Computed values

We ran r2SCAN+rVV10 on polar Pca2₁ Hf₀.₅Zr₀.₅O₂ containing Sc on 6.25% of cation sites together with compensating O-site vacancies on 1.56% of O sites ((111) film, +1% epitaxial strain, one Hf₁₅Zr₁₅Sc₂O₆₃ SQS supercell) and found that its effective number of nearest neighbors of Sc is 6.1, its average bond length of Sc is 2.141 Å, its effective number of nearest neighbors of Hf is 6.7, its average bond length of Hf is 2.135 Å, its effective number of nearest neighbors of Zr is 6.6 and its average bond length of Zr is 2.147 Å. We ran r2SCAN+rVV10 on polar orthorhombic (Pca21) ZrO2 with Sc on 6.25% of the cation sites and compensating vacancies on 1.56% of the O sites (clamped to the polar phase's (111) plane at -3% biaxial strain, in its own lowest orientation, one quasi-random Zr30Sc2O63 cell) and found that its effective number of nearest neighbors of Sc is 6.3, its average bond length of Sc is 2.116 Å, its effective number of nearest neighbors of Zr is 6.7, its average bond length of Zr is 2.121 Å, its effective number of nearest neighbors of O is 3.4 and its average bond length of O is 2.120 Å.